Simulation summary

Crystal  Space group  Case  Method  Electronic DOS in a window of about ±0.4 eV centered on the Fermi energy [states/eV per atom]
Co2 Zn1 Zr1  No. 123  neutral missing Co atom (VCo), 32-atom cell  LDA  0.480
Au12 Ge1  No. 204  -  HISS  0.264